amorphous HfO2 surface with an OH density of 6.7 nm⁻², reaction [C4H10O3Si]H* + HfCl4 → [C4H10O3Si]HfCl3* + HCl at a full inhibitor layer of butyltrihydroxysilane (bound by Si(nBu)(OH)3 + OH* → SiC4H11O3* + H2O; 4.2 per nm²), less one molecule per cell,, 1.19 nm² cell by r²SCAN+rVV10 (remark: an unconfirmed saddle; one patch of a glass that a learned potential made; the reference layer relaxed to a lower form) → reacting H-Cl distance at the transition state 1.42 Å, reacting Hf-O distance at the transition state 2.00 Å, reacting O-H distance at the transition state 1.41 Å, reacting Hf-Cl distance at the transition state 2.82 Å
amorphous SiO2 surface with an OH density of 4.1 nm⁻², reaction O-H* + MoCl5 → O-MoCl4* + HCl at a full inhibitor layer of (dimethylamino)dimethyl(octyl)silane (bound by SiMe2(nOct)(NMe2) + H* → SiC10H23* + C2H7N; 2.8 per nm²), 1.45 nm² cell by r²SCAN+rVV10 (remark: an unconfirmed saddle; one patch of a glass that a learned potential made; the slab has a lower form) → reacting H-Cl distance at the transition state 1.46 Å, reacting Mo-O distance at the transition state 2.09 Å, reacting O-H distance at the transition state 1.24 Å, reacting Mo-Cl distance at the transition state 3.05 Å